Calculations on an yttrium–oxygen divacancy (V<sub>Y</sub>–V<sub>O</sub>) in cubic yttrium(III) oxide (charge state -2, total spin 1/2, Y site with CN = 6 (avg. Y–O 2.28 Å), point group ≈ C1) with DD-PBE0 on HSE06 geometries yield a combined contribution of all oxygen atoms to the net spin magnetisation of 0.29 electrons and a combined contribution of all yttrium atoms to the net spin magnetisation of 0.71 electrons.
Calculations on platinum on the zirconium site (Pt<sub>Zr</sub>) in m-zirconium oxide (charge state +2, total spin 1, approximate point group C1) with r²SCAN on HSE06 geometries (remark: a lower, rearranged state exists) yield a combined contribution of all oxygen atoms to the net spin magnetisation of 1.44 electrons, a combined contribution of all platinum atoms to the net spin magnetisation of 0.58 electrons and a combined contribution of all zirconium atoms to the net spin magnetisation of -0.02 electrons.
With r²SCAN on HSE06 geometries, we obtain for technetium on the tin site (Tc<sub>Sn</sub>) in rutile stannic oxide (+1 charge state, total spin 1, close to C2h) a combined contribution of all oxygen atoms to the net spin magnetisation of 0.35 electrons, a combined contribution of all tin atoms to the net spin magnetisation of 0.07 electrons and a combined contribution of all technetium atoms to the net spin magnetisation of 1.58 electrons.
With r²SCAN on HSE06 geometries, we obtain for P on Si's site next to a vacancy of Zr in ZrSiO4 (I41/amd) (charge 0, spin 1/2, about C1 symmetry) (remark: this charge is never the stable one) a combined contribution of all oxygen atoms to the net spin magnetisation of 1.02 electrons, a combined contribution of all phosphorus atoms to the net spin magnetisation of 0.00 electrons, a combined contribution of all silicon atoms to the net spin magnetisation of -0.01 electrons and a combined contribution of all zirconium atoms to the net spin magnetisation of -0.01 electrons.
With DD-PBE0 on HSE06 geometries, we obtain for Zr on Si's site next to Zr on Si's site in alpha-quartz SiO2 (P3221) (charge -1, spin 1/2, about C1 symmetry) (remark: a lower, rearranged state exists) a combined contribution of all oxygen atoms to the net spin magnetisation of 0.30 electrons, a combined contribution of all silicon atoms to the net spin magnetisation of 0.01 electrons and a combined contribution of all zirconium atoms to the net spin magnetisation of 0.69 electrons.